{"formula": "Nb3Br8", "case": "Hf substituting for Nb in a sheet, 1 in 9", "xc": "HSE06", "remark": "doubtful: the average over energy may be far from the value at the Fermi level itself, and can even change the other way", "N(E) within ~0.4 eV of EF [states/eV per atom]": 0.175}